Calculated properties

a carbon dangling bond with three silicon back bonds near the interface between SiO$_2$ and the polar surfaces of 4H-SiC (0.8 Å into the 4H-SiC from interface 2, the C face, (000-1), of 4H-SiC against SiO2, total charge 0, reaction: C• + H2O → C-OH + H) was studied in HISS (remark: one path at one site in one model; the released atom ends up bonded, not free; an end point may not be fully relaxed; the path dips below its start; not checked against measurements), where its relative energy of the initial state (zero: separated neutral dangling bond and H$_2$O gas molecule) equals -0.14 eV.

Within LC-ωPBE, a near-interface Si dangling bond with one Si–Si and two Si–O back bonds in a stack of SiO$_2$ on Si$_{0.75}$Ge$_{0.25}$(110) coherently strained to Si (1.4 Å into the amorphous SiO2 from interface 1, total charge 0, reaction: Si• + H2O → Si-OH + H) (remark: one path at one site in one model; the released atom ends up bonded, not free; an end point may not be fully relaxed; the path dips below its start; not checked against measurements) is found to have a relative energy of the initial state (zero: separated neutral dangling bond and H$_2$O gas molecule) of -0.07 eV.